cubic YGG [#230]
functional: r²SCANh
electronic permittivity: 3.68
lowest optical vibration at Γ: 107 cm⁻¹
highest vibration at Γ, with the longitudinal shift: 764 cm⁻¹
measured: electronic permittivity 3.72 (garnet)